DFT results

| Crystal | Symmetry | Case | Theory | Remark | Result |
|---|---|---|---|---|---|
| CsGa3 | I-4m2 | - | r²SCAN | - | CBM effective mass 0.21 m_e |
| La3YMn4Si4 | P4mm | - | r²SCAN | - | average Bader charge of La 1.16 e; average Bader charge of Y 1.50 e; average Bader charge of Mn 0.34 e; average Bader charge of Si -1.58 e |
| HoCrTeO6 | P-31c | - | HSE | 4f moments left out | size of the largest magnetic moment inside any chromium atomic sphere 2.45 μ_B |
| Ir6GaAl5 | Cmmm | - | r²SCAN | - | elastic stiffness constant C44 133 GPa; elastic stiffness constant C55 134 GPa; elastic stiffness constant C66 83.3 GPa |
| Ni7AsP2 | I4/mmm | - | r²SCAN | - | heat of formation -0.38 eV per atom |
| Ba3Ir2NbO9 | P63/mmc | Mössbauer hyperfine parameters of 193Ir | r²SCAN | - | isomer shift at Ir nuclei with respect to a metallic Ir absorber -1.48 mm/s |
| Ni6GeSe2 | I4mm | - | r²SCAN | - | density of states at the Fermi level 0.44 per eV per atom |
| La2RhZn | P21/m | - | r²SCAN | - | mean atoms-in-molecules (AIM) basin volume for La 25.3 Å³; mean atoms-in-molecules (AIM) basin volume for Rh 27.8 Å³; mean atoms-in-molecules (AIM) basin volume for Zn 25.0 Å³ |
| BaLaPt | P-3m1 | - | r2SCAN+rVV10 | - | NN La–Pt separation 2.89 angstrom; NN Ba–Pt separation 3.37 angstrom |
| Ca3GaGe3 | Imm2 | - | r²SCAN | - | reflectivity for light of wavelength 450 nm 46 %; reflectivity for light of wavelength 550 nm 38 %; reflectivity for light of wavelength 633 nm 32 %; reflectivity for light of wavelength 650 nm 32 % |
| Pa2ZnAl3 | P63/mmc | - | r²SCAN | - | saturation magnetization 0.12 T; spin polarization ratio at the Fermi level 27 % |
| NaInBr3 | R3 | - | r2SCAN+rVV10 | - | m_h* (ab plane) 3.6 m_e; hole effective mass along c 1.6 m_e |
| Y3ReO8 | P21/c | - | r²SCAN | - | hole mass along the b-axis 8.5 m_e; m* of holes at 5° from the normal to (001) 10 m_e; hole effective mass at 5 degrees from the crystallographic a direction 12 m_e |
| C9H7ClF3NO4S | P-1 | - | r2SCAN+rVV10 shifted to the HSE06 gap | - | direct-transition absorption onset at α = 1 × 10⁴ cm⁻¹ 3.88 eV; computed offset of the absorption onset above the band gap 0.00 eV; direct-transition absorption onset at α = 10 × 10⁴ cm⁻¹ 3.91 eV; direct contribution to the absorption coefficient at 589 nm 0.00 per μm; ideal PCE at 0.5 μm absorber thickness (direct transitions only) 0.1 % |
| Nb8Ru | I4/mmm | - | r²SCAN | - | main component V_zz of the EFG tensor at Ru 6.96 ×10²¹ V/m²; ruthenium electric field gradient (EFG) asymmetry parameter 0.00; absolute value of the nuclear quadrupole coupling constant of ruthenium 77.5 MHz; frequency of the uppermost Ru NQR line 23.2 MHz |
| KScSiS4 | P21 | - | r2SCAN shifted to the HSE06 gap | - | n (λ = 589 nm, E nearly ⊥ ab) 2.23; RI at 589 nm (along b) 2.31; 589 nm refractive index along an indicatrix axis inclined at 3° to a 2.38 |